Calculated properties

CH$_3$C(CH$_2$)NCCHN* dissociation to CH$_3$C(CH)NCCHN* + H* on the CoSi(100) surface exposing both Co and Si by RPBE//rev-vdW-DF2 (remark: not checked against measurements) -> ΔE$_r$ (each adsorbed species calculated separately) 0.44 eV
loss of one F atom from adsorbed SiH$_3$F to the surface, forming SiH$_3$* and F*, on Si-terminated CoSi$_2$(111) by r²SCAN+rVV10//rev-vdW-DF2 (remark: not checked against measurements) -> ΔE$_r$ (each adsorbed species calculated separately) -0.82 eV